DFT results

Zr4MoGe3 (I4/mcm) / r2SCAN / net magnetic moment μ 0.00 μ_B/atom
CsTi3PbBi3 (R-3m) / r²SCAN+rVV10 / net magnetic moment μ 0.00 μ_B/atom
LiSc₃Al₂ (#227) / r2SCAN (remark: the magnetic order is undecided) / net magnetic moment μ 0.12 μ_B/atom
FeTi3O7 (P-1) / r2SCAN / net magnetic moment μ 0.00 μ_B/atom
cubic perovskite rubidium magnesium fluoride (#221) / r2SCAN / net magnetic moment μ 0.00 μ_B/atom
Rb₃ScTeO₆ (#167) / r2SCAN / net magnetic moment μ 0.00 μ_B/atom
La3SnN (P63/mmc) / r2SCAN / net magnetic moment μ 0.28 μ_B/atom
KTaSeS (#186) / r²SCAN+rVV10 / net magnetic moment μ 0.00 μ_B/atom
Mg30HgZnSe31 (Pm) / r²SCAN+rVV10 / net magnetic moment μ 0.00 μ_B/atom
NiAu₂Sn₆ (#164) / r2SCAN / net magnetic moment μ 0.00 μ_B/atom
Hf₂MoC₃ (#194) / r2SCAN / net magnetic moment μ 0.00 μ_B/atom
LiScNbAl (#216) / r2SCAN / net magnetic moment μ 0.00 μ_B/atom
SrCaZr₁₀Bi₂N₅ (#44) / r2SCAN / net magnetic moment μ 0.00 μ_B/atom
Cs3BiO3 (P213) / HSE06 / net magnetic moment μ 0.00 μ_B/atom
Ba₂₄Co₇O₃₆(NO₄) (#115) / r²SCAN+U (remark: the magnetic order is undecided) / net magnetic moment μ 0.08 μ_B/atom
Ba₁₆Pt₈O₂₃Se (#38) / r2SCAN / net magnetic moment μ 0.00 μ_B/atom
Cs8(NO2)(N3)7 (Pc) / r2SCAN / net magnetic moment μ 0.00 μ_B/atom
Rb₂CdO₂ (#60) / r2SCAN / net magnetic moment μ 0.00 μ_B/atom
Lu3Hf2N5 (I4/mmm) / r2SCAN / net magnetic moment μ 0.00 μ_B/atom
Sr₇PbS₈ (#123) / r²SCAN+rVV10 / net magnetic moment μ 0.00 μ_B/atom
CaNiBN (#129) / r2SCAN / net magnetic moment μ 0.00 μ_B/atom
TiFeSb (#186) / r2SCAN / net magnetic moment μ 0.00 μ_B/atom
KInSb (#164) / r²SCAN+rVV10 / net magnetic moment μ 0.00 μ_B/atom
NbTeBr (#12) / r²SCAN+D4 / net magnetic moment μ 0.00 μ_B/atom
KBaSiTe₃ (#12) / r2SCAN / net magnetic moment μ 0.00 μ_B/atom
KHfO₃ (#221) / r2SCAN / net magnetic moment μ 0.20 μ_B/atom
Ba₅Sb₂O₂ (#123) / r²SCAN+rVV10 / net magnetic moment μ 0.00 μ_B/atom
Cr₂Al₃SiC (#227) / PBEsol / net magnetic moment μ 0.00 μ_B/atom
NaAgP₆O₁₆ (#1) / r²SCAN+rVV10 / net magnetic moment μ 0.00 μ_B/atom
Mo₂GeB₂ (#127) / r2SCAN / net magnetic moment μ 0.00 μ_B/atom
gallium(II) sulfide (#160) / r2SCAN / net magnetic moment μ 0.00 μ_B/atom
PbTi₁₅O₃₂ (#115) / r2SCAN / net magnetic moment μ 0.00 μ_B/atom